Computed values

Calculations on Ge_N in wurtzite GaN (P6_3mc) (charge +2, spin 3/2, about C3v symmetry, nucleus: Ga with 3 N at 1.90 Å and 1 Ge at 2.39 Å, 2.39 Å from the atom with the most spin, mean of 3 alike) with hybrid DFT (HSE06) yield a quadrupole coupling eQVzz/h of ⁶⁹Ga of 54.5 MHz, a field-gradient asymmetry η of 0.01, a net spin on the atom (in its Voronoi cell) of 0.138 electrons, a net s spin on the atom (in its PAW sphere) of -0.002 electrons, a net p spin on the atom (in its PAW sphere) of 0.065 electrons and a net d spin on the atom (in its PAW sphere) of 0.028 electrons. With DD-PBE0 on HSE06 geometries, we obtain for C_O–H_i in monoclinic Ga2O3 (charge 0, spin 1/2, on the O site with 3 Ga at a mean 1.91 Å, about Cs symmetry, nucleus: Ga with 5 O at 1.94 to 2.08 Å and 1 C at 2.09 Å, 2.09 Å from the atom with the most spin, mean of 2 alike) (remark: this charge is never the stable one) a quadrupole coupling eQVzz/h of ⁶⁹Ga of -10.0 MHz and a net spin on the atom (in its Voronoi cell) of 0.054 electrons. Calculations on F_O–F_i in InGaZnO4 (P2/m) (Ga and Zn ordered in rows, charge +1, spin 1/2, on the O site with 2 Ga and 2 Zn at a mean 1.99 Å, about C1 symmetry, nucleus: Ga with 4 O at 1.81 to 1.86 Å, 1.81 Å from the atom with the most spin) with DD-PBE0 on HSE06 geometries yield a quadrupole coupling eQVzz/h of ⁶⁹Ga of 8.67 MHz and a net spin on the atom (in its Voronoi cell) of -0.009 electrons.